{"compound": "AlIn3Ga6P10", "space_group": "P1", "method": "r²SCAN", "hole mass (harmonic mean over directions) [m_e]": 0.277, "energy of mixing from In2Ga3P5 and Al2Ga3P5 in the Imm2 structure [meV/atom]": 0.542}
{"compound": "Ca5MgTeS5", "space_group": "Cm", "method": "r²SCAN", "hole mass (harmonic mean over directions) [m_e]": 0.545, "energy of mixing from Ca5MgS6 and Ca5MgTe6 in the C2/m structure [meV/atom]": 39.64}
{"compound": "La2N3OTa", "space_group": "#71", "method": "r²SCAN+rVV10", "hole mass (harmonic mean over directions) [m_e]": 0.398}
{"compound": "In2MgO6Si", "space_group": "#87", "method": "rMS-RPBEl", "remark": "doubtful", "hole mass (harmonic mean over directions) [m_e]": 2.337}
{"compound": "CdGeS4Tl2", "space_group": "#121", "method": "LDA", "hole mass (harmonic mean over directions) [m_e]": 0.857}
{"compound": "Ba2GeO2S2", "space_group": "#11", "method": "r²SCAN+D3(BJ)", "remark": "doubtful", "hole mass (harmonic mean over directions) [m_e]": 1.067}
{"compound": "BrCl2Tl", "space_group": "#8", "method": "r²SCAN+D3(BJ)", "remark": "doubtful", "hole mass (harmonic mean over directions) [m_e]": 2.995}
{"compound": "Br2Cd", "space_group": "#166", "system": "two-dimensional (2D) nanosheet, 4-layer", "method": "rVV10", "remark": "doubtful", "hole mass (harmonic mean over directions) [m_e]": 3.415}